DFT results

aqueous equilibrium [Hf(C2H3O2)(OH)(H2O)4]²⁺ + H2O ⇌ [Hf(C2H3O2)(OH)2(H2O)4]⁺ + H⁺, ligand, in any protonation state: acetate
functional: r²SCAN-D4/SMD//B3LYP-D4 with no outer waters and a literature proton hydration energy
remark: the same calculation in ωB97M-V/SMD missed its lab check; the method's mean absolute error on like measurements is 4.0 log units
pKa value at 25 °C: 1.2

acid dissociation [MoO2(C2H3O2)(C2H4O2)(OH)(H2O)] ⇌ [MoO3(C2H3O2)(C2H4O2)]⁻ + H2O + H⁺ in aqueous solution, ligand, in any protonation state: acetate
functional: PBE0-D3(BJ)/SMD//B3LYP-D4 with no outer waters and a literature proton hydration energy
remark: the same calculation in ωB97M-V/SMD missed its lab check; the method's mean absolute error on like measurements is 4.1 log units
pKa value at 25 °C: -1.2

the aqueous equilibrium [Cu(C3H4N2)2(H2O)4]²⁺ ⇌ [Cu(C3H4N2)2(OH)(H2O)2]⁺ + H2O + H⁺, ligand, in any protonation state: pyrazole
functional: ωB97M-V/C-PCM//B3LYP-D4 with no outer waters and a literature proton hydration energy
remark: the same calculation in ωB97M-V/SMD missed its lab check
pKa value at 25 °C: 3.5

the aqueous equilibrium [Au(CH3N5)(OH)(H2O)2]²⁺ ⇌ [Au(CH3N5)(OH)2(H2O)]⁺ + H⁺, ligand, in any protonation state: 5-aminotetrazolate
functional: PBE0-D3(BJ)/SMD//B3LYP-D4 with 12 explicit outer waters
remark: the same calculation in ωB97M-V/SMD missed its lab check; the method's mean absolute error on like measurements is 2.2 log units
pKa value at 25 °C: -1.0

deprotonation of [La(C2HO4)(H2O)7]²⁺ in water to give [La(C2O4)(H2O)7]⁺ and H⁺, ligand, in any protonation state: oxalate
functional: ωB97M-V/SMD//B3LYP-D4 with no outer waters and a literature proton hydration energy
remark: this method missed its lab check; the method's mean absolute error on like measurements is 4.1 log units
pKa value at 25 °C: -1.2
standard Gibbs free energy change for the reaction at 25 °C: -7.0 kJ mol⁻¹

deprotonation of [Au(NO3)(H2O)3]²⁺ in water to give [Au(NO3)(OH)(H2O)2]⁺ and H⁺, ligand, in any protonation state: nitrate
functional: ωB97M-V/SMD//B3LYP-D4 with no outer waters and a literature proton hydration energy
remark: this method missed its lab check; the method's mean absolute error on like measurements is 4.1 log units
pKa value at 25 °C: -16.3
standard Gibbs free energy change for the reaction at 25 °C: -93.3 kJ mol⁻¹

deprotonation of [Y(C2H4NO2)(H2O)6]²⁺ in water to give [Y(C2H4NO2)(OH)(H2O)5]⁺ and H⁺, ligand, in any protonation state: glycinate
functional: ωB97M-V/SMD//B3LYP-D4 with no outer waters and a literature proton hydration energy
remark: this method missed its lab check; the method's mean absolute error on like measurements is 4.1 log units
pKa value at 25 °C: 7.4
standard Gibbs free energy change for the reaction at 25 °C: 42.4 kJ mol⁻¹

deprotonation of [Sc(NO3)(H2O)5]²⁺ in water to give [Sc(NO3)(OH)(H2O)4]⁺ and H⁺, ligand, in any protonation state: nitrate
functional: r²SCAN-D4/SMD//B3LYP-D4 with no outer waters and a literature proton hydration energy
remark: the same calculation in ωB97M-V/SMD missed its lab check; the method's mean absolute error on like measurements is 4.0 log units
pKa value at 25 °C: 0.3